Formula	Case	Functional	Remark	Preferred charge state for a Fermi level at the valence band top of amorphous InGaZnO₄ [e]	Equilibrium charge state at EF = EC in a-InGaZnO₄ [e]
vacant O site with NH introduced, near the interface of amorphous Al₂O₃ on amorphous InGaZnO₄	at a depth of 1.5 Å in amorphous InGaZnO₄ from interface 1	r2SCAN meta-GGA	one site in one model; shallow levels aren't counted; the passivant doesn't stay bonded at the defect; includes a wider rearrangement of the stack	4	0.00
oxygen vacancy complexed with NH in the vicinity of the SiO₂/InGaZnO₄ interface (both amorphous, model 2)	at a depth of 2.3 Å in amorphous InGaZnO₄ from interface 1	TASK	one site in one model; shallow levels aren't counted; the passivant doesn't stay bonded at the defect; includes a wider rearrangement of the stack	3	0.00